Computed values

Within r2SCAN, from the optical spectrum, Mg3In (I4/mmm, #139) is found to have a plasma energy of the free electrons of 8.03 eV.
Ti2SnSb3 (Fmm2, #42) was studied in r2SCAN, from the optical spectrum, where its plasma energy of the free electrons equals 3.32 eV.
YThSb2Te2 (P4mm) was studied in r2SCAN+rVV10, from the optical spectrum, where its plasma energy of the free electrons equals 4.41 eV.
cubic SrMoO3 (Pm-3m) was studied in r2SCAN, from the optical spectrum, where its plasma energy of the free electrons equals 3.35 eV.
Within r2SCAN, from the optical spectrum, Mg5Sn3 (P4/nmm, #129) (wavelength: 633, thickness: 10) is found to have a plasma energy of the free electrons of 3.42 eV.
HfZrIr (Fmmm, #69) was studied in r2SCAN+rVV10, from the optical spectrum, where its plasma energy of the free electrons equals 3.37 eV.
Within PBEsol, from the optical spectrum, YZrNbN3 (P3m1, #156) (wavelength: 633, thickness: 10) is found to have a plasma energy of the free electrons of 5.73 eV.
LiZrS2 (R-3m, #166) was studied in r2SCAN+rVV10, from the optical spectrum, where its plasma energy of the free electrons equals 4.32 eV.
InPb2Te (R-3m) (wavelength: 532, thickness: 10) was studied in PBE, from the optical spectrum, where its plasma energy of the free electrons equals 6.75 eV.
Within r2SCAN+rVV10, from the optical spectrum, C15 LuRh2 is found to have a plasma energy of the free electrons of 3.85 eV.
Within r2SCAN+rVV10, from the optical spectrum, BaPtGa3 (I4mm) is found to have a plasma energy of the free electrons of 5.18 eV.
KRh2P2 (I4/mmm, #139) (wavelength: 633, thickness: 10) was studied in PBEsol, from the optical spectrum, where its plasma energy of the free electrons equals 3.50 eV.
BaZn2 (P6/mmm) was studied in r2SCAN, from the optical spectrum, where its plasma energy of the free electrons equals 4.72 eV.
Within r2SCAN, from the optical spectrum, Ta2B (I4/mcm, #140) is found to have a plasma energy of the free electrons of 4.66 eV.
Within r2SCAN, from the optical spectrum, Mg2PdSi (F-43m) is found to have a plasma energy of the free electrons of 3.18 eV.
Within r2SCAN, from the optical spectrum, HfNiP (Pnma, #62) is found to have a plasma energy of the free electrons of 2.76 eV.
Within PBEsol, from the optical spectrum, Sr6PdCd2 (P-62m, #189) (wavelength: 633, thickness: 10) is found to have a plasma energy of the free electrons of 2.32 eV.
Nb3B4 (Immm) was studied in r2SCAN, from the optical spectrum, where its plasma energy of the free electrons equals 5.84 eV.
PtCdSn (Pnma, #62) was studied in r2SCAN, from the optical spectrum, where its plasma energy of the free electrons equals 4.88 eV.
LiCaCd (Cmcm) was studied in r2SCAN, from the optical spectrum, where its plasma energy of the free electrons equals 4.53 eV.
CsCu2S2 (Imm2, #44) was studied in r2SCAN+rVV10, from the optical spectrum, where its plasma energy of the free electrons equals 1.82 eV.
Within r2SCAN, from the optical spectrum, CaPtAl (Pnma, #62) is found to have a plasma energy of the free electrons of 4.18 eV.
Sr2Bi2IBr (P4mm, #99) was studied in r2SCAN, from the optical spectrum, where its plasma energy of the free electrons equals 5.16 eV.
Within PBEsol, from the optical spectrum, Ba2Pd4Sb2S (P-3m1, #164) (wavelength: 633, thickness: 10) is found to have a plasma energy of the free electrons of 3.41 eV.
Within r2SCAN+rVV10, from the optical spectrum, KTa3S6 (R-3, #148) is found to have a plasma energy of the free electrons of 3.88 eV.
Within r2SCAN+rVV10, from the optical spectrum, LuCd2Sn (P4/mmm) is found to have a plasma energy of the free electrons of 5.79 eV.
Within r2SCAN, from the optical spectrum, Al5Zr19N24 (P3m1) is found to have a plasma energy of the free electrons of 4.60 eV.
Nb2PdAl3 (P63/mmc) was studied in r2SCAN+rVV10, from the optical spectrum, where its plasma energy of the free electrons equals 2.96 eV.
Within r2SCAN, from the optical spectrum, Pd3ZnIn2 (P4/mmm, #123) is found to have a plasma energy of the free electrons of 7.26 eV.
Within r2SCAN+D4, from the optical spectrum, Y2GeTe7 (Cmm2, #35) is found to have a plasma energy of the free electrons of 5.16 eV.
Ti2Nb3 (I4/mmm) was studied in r2SCAN, from the optical spectrum, where its plasma energy of the free electrons equals 5.99 eV.
BaPt2P2 (P4/mmm) was studied in r2SCAN+rVV10, from the optical spectrum, where its plasma energy of the free electrons equals 4.37 eV.